Calculated properties

Formula, Symmetry, System, Theory, Remark, Result
CoRuSi4, C2/m, "(110) surface plane, 7.1 Å thick film", r2SCAN, -, WF 4.78 eV
AuTlP2, R3m, "neutral Au vacancy (V_{Au}), relative to the pure elements, supercell of 28 atoms", r2SCAN+rVV10, doubtful: it includes the strain energy of another functional's geometry, E_f -0.90 eV
HfTiO4, -, "(100) film, about 8 Å thick", PBEsol, -, calculated bandgap energy 3.06 eV
Sn2NbS6, P-3m1, "As incorporated on the S sublattice (As_{S}) (site 3 of 3), 1 out of 24", PET-OMat-S (machine-learned potential), doubtful: it includes the strain energy of another functional's geometry, ΔE_sub 1.34 eV
In4PAsSb2, P3m1, "neutral Sb-on-As antisite (Sb_{As}), -0.75% biaxial epitaxial strain on (0001) (ordered-phase indexing), 32-atom simulation cell, elemental phases as reference", PBE, doubtful: it includes the strain energy of another functional's geometry, E_f 0.51 eV
NaTl-type ZnLi, Fd-3m, "(111) surface plane, 10.7 Å thick film", LDA, doubtful: it includes the strain energy of another functional's geometry, specific surface energy 0.84 J/m2
Nb3Zr, Cmmm, "(100) surface plane, 11.5 Å thick film", PBEsol, doubtful, DOS near EF (about ±0.2 eV) 1.175 states/eV per atom
C, C2/m, "neutral C vacancy (site 1 of 2), 36-atom cell", rev-vdW-DF2, "doubtful: the moment doesn't fit the electron count, so bands are partly filled on this k-mesh", calculated energy gap between occupied and unoccupied states 0.000 eV
HfTiCN, R3m, "neutral C vacancy (V_{C}), 28 atoms/cell", AM05, -, DOS near EF (about ±0.4 eV) 0.311 states/eV per atom
HfTiN2, P4/mmm, "(110) surface, 8.8 Å film", PBEsol, -, specific surface energy 1.61 J/m2
InSc2Y2N5, I4/mmm, "(110) surface plane, 7.1 Å thick film", PBE, -, specific surface energy 0.89 J/m2
Cu3Ca2SrO6, P2/m, "F incorporated on the O sublattice (F_{O}) (site 1 of 2), 1 out of 12", r2SCAN, -, DOS near EF (about ±0.4 eV) 0.172 states/eV per atom
ScYCl6, R3, "nanosheet, 1 monolayer", LDA, -, ionization potential 8.40 eV
ordered Si0.5Ge0.5, I-4m2, "neutral Ge vacancy (V_{Ge}) (next to 2 Ge and 2 Si), biaxially strained by -0.8% in the (001) plane, cell of 30 atoms", GFN1-xTB (tight binding), -, calculated energy gap between occupied and unoccupied states 0.000 eV
TiHfSrBaO6, Pmmm, -, MACE-MPA-0+D3(BJ) (machine-learned potential), -, incompressibility 172 GPa
CdSnO3, C2/m, "(001) surface, 7.0 Å film", SevenNet-l3i5 (machine-learned potential), -, specific surface energy 0.84 J/m2
AlInPAs, P3m1, "(11-20) surface plane, 4.1 Å thick film", PBEsol, -, specific surface energy 0.54 J/m2
hexagonal FeSe, P63/mmc, "Bi incorporated on the Se sublattice (Bi_{Se}), 1 out of 16", PBE, -, a-axis length 3.850 angstrom; lattice constant c 5.067 angstrom; average nearest-neighbor distance at the 6-coordinate dopant site 2.759 angstrom; volume change per atom 2.312 %
B6N3SbP2, P31m, -, GFN1-xTB (tight binding), -, DOS near EF (about ±0.4 eV) 0.199 states/eV per atom; highest Γ-point phonon frequency of the simulation cell 1042 cm-1
AlBN2, R3m, "(11-20) surface plane, 5.7 Å thick film", HSE06@PBE, -, electron affinity (EA) 2.31 eV
Mn2LiNaS4, Pmm2, -, PBEsol, not the ground state, ΔHf -0.84 eV per atom
AlGaPSb, P3m1, -, PBEsol, -, ΔHf -0.17 eV per atom
MnHgO3, Pm-3m, -, PBEsol, doubtful, DOS near EF (about ±0.4 eV) 0.378 states/eV per atom; spin polarisation of the electronic states near the Fermi level 64.16 %
Ti2CSn MAX phase, P63/mmc, "In substituting for Sn, under +1.6% of biaxial strain in the (0001) plane (on the ordered crystal's own axes), 1 in 8", r2SCAN+D3(BJ)+SOC, doubtful: it includes the strain energy of another functional's geometry, ΔE_sub 0.03 eV
LaAl2Ge2, P-3m1, -, PBEsol, -, ΔHf -0.46 eV per atom
Co5FeMn2, C2/m, -, PBEsol, -, mass density 8.747 g/cc; mean nearest-neighbour distance 2.416 angstrom; a-axis length 5.571 angstrom; unit cell dimension b 7.898 angstrom; lattice constant c 4.851 angstrom; lattice parameter β (conventional cell) 125.0 degrees
ZnNiSb, F-43m, "Ag incorporated on the Ni sublattice (Ag_{Ni}), 1 out of 8", MACE-MPA-0 (machine-learned potential), -, ΔE_sub 1.02 eV
ordered Ta0.25Nb0.75P, C2, "O incorporated on the P sublattice (O_{P}) (site 3 of 3), 1 out of 16", mBJ, doubtful, calculated energy gap between occupied and unoccupied states 0.000 eV
Zr3HfCa4S12, Pm, -, MACE-MPA-0 (machine-learned potential), -, ΔHf -1.74 eV per atom
MnYSi, P4/nmm, -, SevenNet-l3i5 (machine-learned potential), -, ΔHf -0.61 eV per atom
Al2In2PAs3, Cm, "(010) surface plane, 8.2 Å thick film", LDA, -, specific surface energy 0.73 J/m2
ordered Zr0.25Ti0.75N, C2/m, "(010) surface plane, 7.6 Å thick film", PET-OMAD-S (machine-learned potential), -, specific surface energy 2.90 J/m2